Simulation summary

We ran r²SCAN on paracelsian (BaAl2Si2O8) and found that its magnetic moment is 0.00 μB per atom.
When α-SrTa2O6 is calculated with r²SCAN, the magnetic moment is 0.00 μB per atom.
When LiAl2TaW2N6 (Cmc21) is calculated with r²SCAN, the magnetic moment is 0.00 μB per atom.
We ran r²SCAN on tetragonal Ba3Nb8H2O11 (I4/mmm) and found that its magnetic moment is 0.00 μB per atom.